DFT results

According to r2SCAN+rVV10//rev-vdW-DF2, dissociation of adsorbed Si3H8 into SiH3SiH2SiH2* and H* on Si-terminated NiSi2(111) bearing 5.2 CH2CHCH2 per nm² (surface cell area 1.15 nm²) (remark: the same calculation in rev-vdW-DF2 missed its lab check on clean surfaces' barriers; the layer has a lower arrangement that the search missed; the surface itself rearranges; the search may have missed a lower arrangement of the layer; the barrier may be too low, as DFT didn't follow the whole path) has an energy of the transition state relative to the gas-phase reactant of 1.44 eV.